Calculated properties

r2SCAN gives MnAl (Pm-3m, No. 221) (moments at tetrahedral angles) (remark: doubtful) a relative total energy (ferromagnetic start = 0) of -0.618 meV per Mn atom.
PBEsol predicts that TiMnAs (P-62m) (spins 120° order) (remark: doubtful) has a relative total energy (ferromagnetic start = 0) of -47.49 meV per Mn atom.
LDA gives MnSnSe4 (P2/m) (spins 90° spiral) (remark: doubtful) a relative total energy (ferromagnetic start = 0) of 4.174 meV per Mn atom.
WC gives Zr2Mn6B (Fm-3m, No. 225) (120° spin structure) (remark: doubtful: it includes the strain energy of another functional's geometry) a relative total energy (ferromagnetic start = 0) of 90.36 meV per Mn atom.
WC predicts that LiMnAu2 (Fm-3m, No. 225) (↑↑↓↓ spin order) (remark: doubtful) has a relative total energy (ferromagnetic start = 0) of 25.21 meV per Mn atom.
r2SCAN predicts that MnCo2B4 (Immm, No. 71) (↑↓↑↓ spin order) (remark: doubtful) has a relative total energy (ferromagnetic start = 0) of 16.78 meV per Mn atom.
WC predicts that LaPdMnGe2 (I-4m2, No. 119) (++− spin pattern) (remark: doubtful) has a relative total energy (ferromagnetic start = 0) of 19.95 meV per Mn atom.
WC predicts that CdMnOS (Pmmn, No. 59) (↑↓↑↓ spin order) (remark: doubtful) has a relative total energy (ferromagnetic start = 0) of -67.36 meV per Mn atom.
HSE06 gives CaMnRuSi2 (I-4m2, No. 119) (++− spin pattern) (remark: doubtful) a relative total energy (ferromagnetic start = 0) of 149.9 meV per Mn atom.
HSE06 predicts that MnSe (P6_3/mmc, No. 194) (↑↑↓↓ spin order) (remark: doubtful: the result may owe much to the strain of another method's geometry) has a relative total energy (ferromagnetic start = 0) of -166.8 meV per Mn atom.
r2SCAN gives MnMoAs2 (Pmn21) (spins up-down-up-down) (remark: doubtful) a relative total energy (ferromagnetic start = 0) of 220.6 meV per Mn atom.
LDA gives TaMnCo2 (P4/mmm, No. 123) (++− spin pattern) (remark: doubtful) a relative total energy (ferromagnetic start = 0) of 18.14 meV per Mn atom.